At the PBEsol level, Sr2HfTiO6 (Amm2) shows a bulk modulus B_0 of 152 GPa.
According to HSE06@PBE, a 2D sheet of WSe2 (tungsten selenide) has a calculated bandgap energy of 2.05 eV.
At the PBEsol level, PtHgIn (P3m1) shows a density of states within about 0.2 eV of the Fermi energy of 0.388 states/eV per atom.
According to rSCAN, Zr4AlCd (P-6m2) has a density of states within about 0.2 eV of the Fermi energy of 0.764 states/eV per atom.
At the PBE level, Hg5 Mn1 Se2 Te4 (Cm) shows a calculated bandgap energy of 0.00 eV.
At the PBE level, HfTiO4 (P2/c) (+1.6% biaxial strain in the (001) plane) shows an E(ε) − E(0) of 5.683 meV per atom and an average of the two in-plane principal stresses (tension taken as positive) of 4.885 GPa.
According to LDA, ordered Ta0.25Nb0.75As0.5P0.5 (Pmm2) has a volume of 16.1 Å^3/atom.
At the PBEsol level, Sr2LaNbO6 (I4/m) shows a ρ_calc of 5.595 g/cm³, an average nearest-neighbor distance ⟨d_NN⟩ of 2.144 Å, a unit-cell edge length a of 5.887 Å, a cell length c of 8.617 Å and an average distance from the La site to its 6 nearest neighbors of 2.351 Å.
At the PBE level, ordered PbS0.75Se0.25 (R-3m) (under uniaxial strain of -1.6% in the [0001] direction) shows an E(ε) − E(0) of 1.133 meV per atom and a σ (uniaxial, tension positive) of -0.802 GPa.
According to PBE, Ag5LiF6 (P-3m1) (-3% biaxial strain in the (0001) plane) has a volume of 13.3 Å^3/atom.
At the PET-MAD-S 1.6 (machine-learned potential) level, As2 In3 Sb1 (I-4m2) shows a volume of 30.5 Å^3/atom.
According to WC, a 2D sheet of ordered GeS0.5Se0.5 (-1% in-plane biaxial strain) (remark: doubtful) has an electron effective mass of 0.17 mₑ.